DFT results

orthorhombic GaH2K [Cmcm, no. 63] was studied in PET-OMat-S (machine-learned potential), where its lowest ω_opt(Γ) (< 0 if imaginary) equals 72.32 cm-1.

Within PBEsol, a cubic SmTl3(1 1 1) slab [Pm-3m, no. 221] (8.2 Å film) is found to have an average distance from each atom to its closest neighbor of 3.315 Å, a film thickness t from the outermost nuclear positions of 5.533 Å and a smallest interatomic separation of 3.270 Å.

Lanthanum substituting for strontium in trigonal CaGeSr [P31m, no. 157] (1 in 9) was studied in r2SCAN+rVV10, where its substitution energy equals 0.24 eV.

A neutral missing radium atom in cubic O6Ra2TeZn [Fm-3m, no. 225] (30-atom cell, from the pure elements) was studied in MS1 (remark: doubtful: it includes the strain energy of another functional's geometry), where its formation energy E_f equals 9.29 eV.

a rhombohedral ordered Hg0.75Zn0.25Te(11-20) slab [R3m, no. 160] (6.8 Å film) was studied in HISS, where its computed bandgap energy equals 1.85 eV.

a rhombohedral Ag6Al(0001) slab [R-3, no. 148] (11.6 Å film) was studied in r2SCAN+SOC (remark: doubtful: it includes the strain energy of another functional's geometry), where its surface energy σ equals 0.96 J/m².

Within PBEsol, trigonal Ge [P-3m1, no. 164] is found to have a computed E_LUMO − E_HOMO of 0.000 eV.

Within HSE06, cesium substituting for rubidium in rhombohedral Au3Bi2Na2Rb [R-3m, no. 166] (1 in 4) is found to have a computed largest energy gap near the Fermi level of 0.468 eV and a computed E_LUMO − E_HOMO of 0.468 eV.

Within LDA, tetragonal GeLaRu [P4/nmm, no. 129] is found to have a DOS within ~0.4 eV of E_F of 0.710 states/eV per atom.

a tetragonal Al4Co3Mn(1 1 0) slab [P4/mmm, no. 123] (10.0 Å film) was studied in PBEsol, where its net spin moment equals 0.28 Bohr magnetons per atom.

a tetragonal Co3CuPt4(1 1 0) slab [P4/mmm, no. 123] (9.5 Å film) was studied in HISS (remark: doubtful: the cells may be in different spin or electronic states, so their differences needn't come from the stated change), where its electron work function equals 4.85 eV.

Within r2SCAN+D3(BJ), an orthorhombic Ba2Si(0 0 1) slab [Pnma, no. 62] (5.0 Å film) is found to have an electron affinity χ of 1.75 eV.